Computed values

RPBE + harmonic transition-state theory on rescaled rev-vdW-DF2 geometries and vibrations run on P diffusion into the Al-terminated Al3Ti(110) surface, 1.4 P atoms/nm², from its most stable site on the surface to that up to 2.15 Å deep (remark: not checked against measurements; the saddle leads to a state with a displaced host atom) finished: log10 of the rate constant in s⁻¹ (200 °C) = -9.2, log10 of the rate constant in s⁻¹ (300 °C) = -5.4, log10 of the rate constant in s⁻¹ (400 °C) = -2.8
r2SCAN meta-GGA run on a-In-Ga-O (cation ratio In:Ga = 1:2), O atom (bonded to 2 In and 1 Ga at 1.80 to 2.29 Å), defect-free, quenched sample 6 (remark: such values missed their lab check; a learned potential made the glass) finished: quadrupole coupling C_Q of ¹⁷O = -4.25 MHz, field-gradient asymmetry η = 0.36
one-shot HSE06 on r²SCAN+rVV10 orbitals and geometries run on polar o-phase (Pca21) ZrO2 (010) film with 6 layers of metal ions and vacuum on both sides, polar axis c, 2×1 cell, bare, doped with 1 Si for Zr per 54 Å² cell, dopants in the middle layers (remark: not checked against measurements) finished: solution energy (taking up α-cristobalite and giving off monoclinic ZrO2) = 1.042 eV per Si
DD-r²SCAN run on m-HfO2, complex of interstitial H and a native O interstitial (H_{i}–O_{i}), net spin 0 μB at charge +1 and 1 μB at charge 0, in a metastable form at charge 0 (remark: a lower electronic state was found; one charge is never the lowest (negative U); such values missed their lab check) finished: vertical photoionization energy (electron release from charge 0) = 6.58 eV
DD-r²SCAN run on AlN, Na atom occupying an Al lattice site (NaAl), net spin 1 μB at charge -1 and 0 μB at charge -2 finished: transition level above valence band (-1/-2) = 2.38 eV, transition level below conduction band (-1/-2) = 4.26 eV
ωB97M-V//r²SCAN+rVV10 run on fluorinated wurtzite ZnO(10-10), with 11.9 F per nm², ligand transfer F* + CH3COCl → Cl* + CH3COF, which hands Cl to a top Zn atom (originally bonded to 4 F and 1 O), 1.34 nm² cell (remark: r2SCAN+rVV10 missed its lab check on barriers; a higher saddle may lie on the way; a more strongly bound state lies off this path; the barrier may be largely the molecule's release from another site; the surface is metastable, as it has a lower form) finished: overall barrier (largest rise from any state to a later one, desorption included) = 0.41 eV
r²SCAN+rVV10 run on amorphous In2O3, one He atom, at one cell's bottleneck, in a ring of 5 In and 5 O atoms, centred 1.41 Å from the nearest atom of the undisturbed glass, closest contact He to O 2.04 Å (remark: not checked against measurements; a learned potential made the glass; bonds of the glass change) finished: barrier to permeation (highest point of the easiest path through the glass, relative to the free gas) = 1.77 eV, barrier to diffusion (highest point of the easiest path through the glass, relative to the lowest site) = 1.33 eV, zero-point correction to the barrier to permeation = 0.07 eV
LAK on r²SCAN geometries run on Ga2O3 (amorphous), Ga atom (bonded to 4 O; 2.63 Å from the defect) at interstitial H (charge -1; as H on metal; nearest metals Ga at 1.5 Å, Ga at 2.6 Å, Ga at 2.6 Å, Ga at 2.7 Å and Ga at 3.4 Å) (remark: such values missed their lab check; a learned potential made the glass; usually not the lowest form at this charge) finished: quadrupole coupling C_Q of ⁷¹Ga = -17.6 MHz
DD-RSH-CAM run on O4SnZn2 [P4122], Pt atom occupying a Sn lattice site (PtSn) finished: lowest stable charge = 0.00 e
harmonic transition-state theory on r²SCAN+rVV10//rev-vdW-DF2 run on surface reaction CHC(C)NCCHN_ads → CHC(C)N_ads + CCHN_ads at the Co/Si-terminated (110) surface of CoSi2 (remark: the same calculation in rev-vdW-DF2 missed its lab check on barriers) finished: log10 of the forward rate constant in s⁻¹ (200 °C) = 4.3, log10 of the forward rate constant in s⁻¹ (300 °C) = 5.8, log10 of the forward rate constant in s⁻¹ (400 °C) = 6.9, log10 of the backward rate constant in s⁻¹ (300 °C, per site at unit coverages) = -4.3
TASK on r²SCAN geometries run on cubic BN (F-43m) doped with Si on 1.56% of the N sites (1.3×10²¹ cm⁻³), periodic array of neutral dopants, at the undoped r2SCAN lattice, site symmetry 3m, no spin-orbit coupling (remark: not checked against measurements; another form is close in energy, and other methods may prefer it) finished: theoretical mean energy of the lowest minority-spin Si p level in the gap (above the valence band edge) = 1.80 eV, theoretical bottom of the lowest minority-spin Si p level in the gap (above the valence band edge) = 1.61 eV, theoretical top of the lowest minority-spin Si p level in the gap (above the valence band edge) = 2.04 eV, filling of the lowest minority-spin Si p level in the gap = 100 %, share on Si of the lowest minority-spin Si p level in the gap = 27 %
rev-vdW-DF2//r²SCAN+rVV10 run on OH-terminated α-cristobalite SiO2(101) with 4.9 OH nm⁻² as single silanols, reaction O-H* + SiMe(NMe2)3 → O-SiMe(NMe2)2* + HNMe2 (first ligand exchange), 1.63 nm² cell (remark: not checked against measurements) finished: adsorption energy before reaction (negative if bound) = -0.99 eV, reaction energy (from the separated reactants to the separated products) = -1.00 eV, reaction energy (from the separated reactants to the separated products, at the best site found) = -1.28 eV, reaction energy (from the separated reactants to the adsorbed products, before desorption) = -1.31 eV, desorption energy of the gaseous product = 0.31 eV
r²SCAN ΔSCF on r²SCAN+rVV10 geometries run on bare RuAl (110) substrate, C atom (bonded to 3 H and C) of intact adsorbed Pt(MeCp)Me3, coverage 1.00 per nm² (remark: not checked against measurements; partly dissociated, with a bond stretched by over 18%; at best metastable, as a reacted form is lower) finished: core-level C 1s binding-energy shift (relative to C bonded to 3 H and C in gaseous Pt(MeCp)Me3, after adding the adsorbate-free surface's work function) = -1.61 eV, initial-state part of the C 1s shift (relative to C bonded to 3 H and C in gaseous Pt(MeCp)Me3, after adding the adsorbate-free surface's work function) = 0.52 eV, final-state (screening) part of the C 1s shift (relative to C bonded to 3 H and C in gaseous Pt(MeCp)Me3, after adding the adsorbate-free surface's work function) = -2.13 eV
rev-vdW-DF2 run on reaction Ru(C6H6)(chd)* → Ru(cyclo[CCHCHCHCHCH])(chd)* + H* on Ru(0001) precovered with 7.5 CO per nm², 1.59 nm² cell, chd: 1,3-cyclohexadiene (remark: this method puts whole depositions too far uphill; an adsorbate's ring lies on the surface, and has nearly left its metal) finished: reaction energy (each species adsorbed separately) = -1.54 eV
HSE06 on r²SCAN+rVV10 geometries run on HfO2:Sc (12.5 cat%) in the monoclinic P21/c phase with compensating V_O on 3.12% of sites, clamped to the polar phase's (001) plane at 0% biaxial strain, in its own lowest orientation, one quasi-random Hf28Sc4O62 cell (remark: not checked against measurements) finished: highest filled level relative to the polar Pca21 film's (aligned at the anions) = -0.04 eV, lowest empty level relative to the polar Pca21 film's (aligned at the anions) = -0.32 eV
PBEsol on r²SCAN geometries run on Ru2Al3 [I4/mmm], Ge on Ru's site, rich limits set by the pure elements or spontaneous vacancies, ignoring other compounds (remark: not checked against measurements) finished: solution energy (Ru-rich, Ge from bulk Ge) = 2.09 eV, solution energy (Al-rich, Ge from bulk Ge) = 0.41 eV
r²SCAN+rVV10 run on hexagonal La2O3(0001) hydroxylated to 10.0 OH/nm², reaction O-AlMe2* + H2O → O-AlMe(OH)* + CH4 (co-reactant's ligand exchange; following O-H* + AlMe3 → O-AlMe2* + CH4; the grafted Al is bonded to one O and one OH of the surface), 1.20 nm² cell (remark: not checked against measurements) finished: adsorption energy before reaction (negative if bound) = -1.06 eV, reaction energy (from the separated reactants to the separated products) = -1.73 eV, reaction energy (from the separated reactants to the separated products, at the best site found) = -1.98 eV, reaction energy (from the separated reactants to the adsorbed products, before desorption) = -1.90 eV, desorption energy of the gaseous product = 0.17 eV
r2SCAN meta-GGA run on interstitial O in amorphous In-Ga-Zn-O with an In:Ga:Zn atomic ratio of 3:1:1, at a site where it rests at charge 0 as a peroxide ion, with O bonded to In at 2.26 Å, In at 2.29 Å, In at 2.31 Å, and O bonded to In at 2.27 Å, In at 2.28 Å (remark: a learned potential made the glass; not checked against measurements, and a related check on crystals missed; a single hole may be bound too weakly; one site in one model; includes a lasting rearrangement of the glass) finished: effective correlation energy U = -0.23 eV
binary-encounter-Bethe (BEB) theory on G0W0 levels//ωB97X-D3(BJ) run on gaseous Mo(tBu)Cl5, name: (tert-butyl)pentachloromolybdenum (remark: not checked against measurements) finished: peak total electron-impact ionization cross section = 34.9 Å², electron energy at the peak of the ionization cross section = 69 eV
RPBE on r²SCAN geometries run on Zn on W's site in amorphous W39Si23N38, mean over sites (remark: not checked against measurements; a learned potential made the glass; some hops don't start from their lowest state; only 1 site gave a value; sites were chosen for an easy hop of the host's atom) finished: binding energy to a neighbouring W vacancy (positive if they attract) = 1.11 eV, activation energy of the vacancy hop relative to W's own (barrier difference less binding) = -1.67 eV
DD-RSH-CAM run on CuAu-I Ga0.5Al0.5As, interstitial Mn (Mn_{i}), an ordered alloy (remark: a lower state may be missing; a less sure level; this method missed its lab check on levels) finished: zero phonon line (hole capture at charge +1) = 1.64 eV, relaxation energy (hole capture at charge +1) = 0.60 eV, mean phonon energy (hole capture at charge +1) = 21 meV, lower bound on the Huang Rhys factor (hole capture at charge +1) = 28.7, classical barrier to nonradiative capture (hole capture at charge +1) = 0.46 eV, emission peak if radiative (hole capture at charge +1) = 1.04 eV
PBEsol ΔSCF on r²SCAN+rVV10 geometries run on pristine Mo(110), C atom (bonded to 2 H, N and C; C-N 1.46 Å, C-C 1.53 Å; one of 2 alike) of intact adsorbed Hf(NEt2)4, coverage 0.65 per nm² (remark: not checked against measurements; the hole is probably overscreened in this small cell; a charge-transfer final state, so the main line may lie higher) finished: core-level C 1s binding-energy shift (relative to C bonded to 2 H, N and C in gaseous Hf(NEt2)4, a mean over 8 such atoms, after adding the adsorbate-free surface's work function) = 0.19 eV
ωB97M-V//r²SCAN+rVV10 run on SrF2 (bulk) [Fm-3m], etch reaction SrF2(s) + 2 HBr(g) → SrBr2(g) + 2 HF(g) (remark: only r2SCAN+rVV10 has a lab check's verdict) finished: overall reaction energy per atom removed = 3.75 eV
harmonic transition-state theory on rev-vdW-DF2 run on elementary step RhCl3* → RhCl2* + Cl* on RhAl(110) (Al/Rh termination, CH3 precoverage 7.9 nm⁻²), 1.01 nm² cell (remark: this method missed its lab check on clean surfaces' barriers; an adsorbed state may be short-lived; may be too fast, as any rise to the separated fragments isn't counted) finished: log10 of the forward rate constant in s⁻¹ (200 °C) = 7.7, log10 of the forward rate constant in s⁻¹ (300 °C) = 8.6, log10 of the forward rate constant in s⁻¹ (400 °C) = 9.2